Calculated properties

1. Ti2Ta2SSe7 [P3m1], on the lattice of Hf2Ta2SSe7: r2SCAN+D3(BJ) mean nearest-neighbour distance 2.573 Å, mean bond length between the Ti site and its 6 nearest neighbours 2.565 Å
2. SrVS3 [Pm-3m], on the lattice of SrSiS3: r2SCAN mean nearest-neighbour distance 2.520 Å, mean bond length between the V site and its 6 nearest neighbours 2.328 Å